First-principles data

[r2SCAN+rVV10 with HSE06 band edges] RuGa2(001) [Fddd] with a calcium(111) [Fm-3m] overlayer (remark: this method failed a lab check: a barrier's change between two metals on one substrate): Schottky barrier to the conduction band = 0.94 eV, Schottky barrier to the valence band = -0.35 eV
[r2SCAN with HSE06 band edges] ErH2 on AlN(10-10) (remark: this method failed its lab check; 4f levels left out): Schottky barrier to the conduction band = 2.24 eV, Schottky barrier to the valence band = 3.37 eV
[DFT-HSE06] zinc germanium phosphide (110) [I-42d]/zinc sulfide (110) [F-43m] heterojunction (remark: not checked against measurements): ΔE_v (ZnGeP2 relative to ZnS) = 1.29 eV, ΔE_c (ZnGeP2 relative to ZnS) = -0.25 eV
[r2SCAN+rVV10] dititanium oxide (10-10) [P-3m1]/SrSi6N8(100) [Imm2] (remark: this method failed a lab check: work of separation): ideal work of separation = 4.51 J/m²